DFT results

PBE0-D3(BJ)//ωB97X-D3(BJ) predicts that the gas-phase dissociation RhCp(CO)(PF3) → RhCp(CO) + PF3 (remark: not checked against measurements; a ground state's spin is unsure) has a bond dissociation energy (BDE) at 0 K of 2.45 eV.
optB88-vdW//r²SCAN+rVV10 gives the reaction Mo(CO)6 → Mo(CO)5* + CO at a full inhibitor layer of CF3COOH (bound by CF3COOH + OH* → C2O2F3* + H2O; 3.4 per nm²) on amorphous SiO₂ with 4.1 OH per 100 Å² of surface (simulation cell cross-section 1.45 nm²) (remark: not checked against measurements; an unconfirmed saddle; one patch of a glass that a learned potential made; the slab has a lower form) an ETS relative to the separated reactants of 0.86 eV, a ΔE‡ (from the adsorbed state) of 1.60 eV and an increase in TS energy caused by the inhibitor, relative to the uninhibited surface, each at its best site of 0.72 eV.
DFT (r2SCAN) gives interstitial-type O defect near the boundary of non-crystalline HfO₂ on non-crystalline InGaZnO₄ (site in a-InGaZnO₄ at 1.4 Å from interface no. 1, bound to 1 O in the +2 state and to 1 Ga plus 3 Zn in the -2 state, Fermi energy at the a-InGaZnO₄ valence band edge, vs. O₂ molecules) (remark: one site in one model; the defect moves or rebonds away from this site; not checked against measurements) an E_f (q = 0) of 0.55 eV.
PBE0-D3(BJ)/SMD//B3LYP-D4 gives the oxidative attack of H₂O₂ on the Si–Si bond of Si(SiH₃)₂(OH)–SiH₃ (a cluster representing silicon) in water (extra explicit H2O: 3, etchant: 1 mol/L, reaction type: multistep oxidation) (remark: this method missed its lab check) a G_rel of the reactant complex (RC) at 25 °C, with the infinitely separated reactants set to zero of 19.2 kJ mol⁻¹, a ΔG of the adduct intermediate with respect to the separate reactants at 25 °C of 78.2 kJ mol⁻¹, a G(TS2) − G(separated reactants) at 25 °C (TS2: Si–O formation, Si–Si and O–O cleavage, 3 H transfers) of 89.8 kJ mol⁻¹ and a free energy of the product complex with respect to the isolated reactants at 25 °C of -475.0 kJ mol⁻¹.
hybrid DFT (HSE06) predicts that monoclinic (P21/c) ZrO₂ with La on 3.12% and Gd on 3.12% of cation sites and compensating vacancies on 1.56% of O sites (cell and ions relaxed to zero stress, single Zr₃₀LaGdO₆₃ SQS cell) (remark: not checked against measurements) has a one third of the trace of the optical dielectric tensor of 4.46.
r²SCAN+rVV10 gives a free-standing (011) slab of polar orthorhombic (Pca21) HfO₂ with 8 cation layers (polar direction c, 37 Å² surface cell with 1 F⁻ attached to the positive face and 1 O exchanged for F on the negative face) (remark: not checked against measurements) an interlayer relaxation between cation layers 1 and 2 relative to the bulk (numbered from the positive polar surface) of -21.8 %, an interlayer relaxation between cation layers 2 and 3 relative to the bulk (numbered from the positive polar surface) of 10.6 %, an interlayer relaxation between cation layers 3 and 4 relative to the bulk (numbered from the positive polar surface) of -3.1 %, an interlayer relaxation between cation layers 4 and 5 relative to the bulk (numbered from the positive polar surface) of 2.5 %, an interlayer relaxation between cation layers 5 and 6 relative to the bulk (numbered from the positive polar surface) of -2.0 % and an interlayer relaxation between cation layers 6 and 7 relative to the bulk (numbered from the positive polar surface) of 4.7 %.
RPBE//rev-vdW-DF2 gives SiCl₂OCH₃(a) → CH₃O(a) + SiCl₂(a) at the Si-terminated TaSi₂(101̄2) surface a transition-state energy relative to the adsorbed reactant of 0.34 eV.
DFT (r2SCAN) predicts that an O atom (bonded to 3 In at 2.02 to 2.13 Å) in a-InGaZnO₄ at a low density of 4.75 g/cm³ (defect-free, melt-quenched sample 2) (remark: such values missed their lab check; a learned potential made the glass) has a ¹⁷O NMR quadrupolar coupling parameter C_Q of 5.96 MHz and an EFG asymmetry parameter η of 0.78.